a-InGaZnO₄ (low density, 5.53 g/cc), O atom (bonded to 1 In and 2 Ga; 3.88 Å from the defect) at an O vacancy (charge 0; the missing O was bonded to 3 In and 1 Zn; nearest metals In at 1.7 Å, Zn at 2.0 Å, In at 2.5 Å, In at 2.9 Å and In at 2.9 Å)
functional: HSE06 on r²SCAN geometries
remark: such values missed their lab check; a learned potential made the glass
nuclear quadrupole coupling constant C_Q of ¹⁷O: 6.33 MHz